Computed values

rhombohedral BaNb2O3(PO4)2 (0001) surface (space group R-3c), outermost layer a half-occupied layer of Ba, subsurface O / r²SCAN / directionally averaged tensile surface stress -0.2 N/m
orthorhombic barium vanadium nitride (BaVN2) (space group Cmce), (041) surface, outermost layer Ba, subsurface a half-occupied layer of N and 2 N / r²SCAN / directionally averaged tensile surface stress 0.1 N/m